Simulation summary

DFT-r2SCAN predicts that MAX-phase GaMo2C (+1.5% uniaxial deformation along [11-20], cell otherwise fixed) has an average DOS within approximately ±0.2 eV of the Fermi level of 0.549 states/eV per atom, a total energy per atom referenced to zero strain of 2.551 meV per atom and a uniaxial tensile stress (negative in compression) of 4.283 GPa.